Formula	Symmetry	System	Theory	Remark	Result
tetragonal Rh2CaGeP	I4mm, #107	(100) slab, 8.0 Å slab	MS0	-	electronic density of states near the Fermi level (within about 0.2 eV) 0.536 states/eV per atom
tetragonal NbTa4C4	I4/m, #87	(001) slab, 8.9 Å slab	PET-OMat-S (machine-learned potential)	-	surface energy 1.7 J/m2
CmPd3	-	film with its surfaces parallel to the (111) planes, t ≈ 7 Å, Pb replacing the outermost Cm atoms	DFT-LDA	-	vacuum work function 4.8 eV
Mo4NbSSe9	-	two-dimensional structure	MGGAC	-	electronic density of states near the Fermi level (within about 0.4 eV) 0.373 states/eV per atom
orthorhombic Al8Cu3Ag2	Cmmm, #65	point defect Zn_Ag, 1 in every 4 substituted	vdW-DF-C09	doubtful: it includes the strain energy of another functional's geometry	energy of substitution 0.3 eV
monoclinic ZnCdMg2Se4	Cm, #8	-	MACE-MPA-0 (machine-learned potential)	-	cell volume per atom 27 Å^3/atom
monoclinic ordered In0.75Ga0.25S	Pm, #6	point defect V_In⁰ (site 1 of 3), 32 atoms per supercell	GGA-PBEsol	-	M_tot per cell 1 Bohr magnetons; highest spin moment of any atom 0.418 Bohr magnetons
ZrTi4	I4/m	(101) surface, 10.5 Å film	MS-B86bl	-	vacuum work function 3.4 eV
Ba2Lu2O5	P4/mmm	Sc substituting for Lu, 1 in 8	HSE06 hybrid DFT	-	cell length a 4.283 Å; cell parameter along the c axis 8.468 Å; average distance from the dopant site to its 5 nearest neighbors 2.066 Å; lattice volume change on a per-atom basis 0.008 %
hexagonal ScSb	P6_3/mmc, #194	(11-20) slab, 6.1 Å slab	WC	doubtful	electronic density of states near the Fermi level (within about 0.2 eV) 0.487 states/eV per atom
orthorhombic Cu2CoSc3	Cmmm, #65	(010) slab, 20.2 Å slab	HSE06 hybrid DFT	-	theoretical bandgap 0.0 eV
monoclinic Sc3AsS2	C2/m, #12	point defect P_As, 1 in every 5 substituted	r2SCAN meta-GGA	-	energy of substitution -0.4 eV